DFT results

* Li3AlN2 (lithium aluminum nitride) (space group Ia-3), self-trapped hole (STH): r²SCAN polaron binding energy 0.14 eV, level position above the VBM 0.96 eV, lattice deformation energy 0.82 eV
* AgYTe2 (space group P-42_1m), electron self-trapping: r2SCAN+rVV10 (remark: no self-trapped carrier was found) polaron binding energy 0.00 eV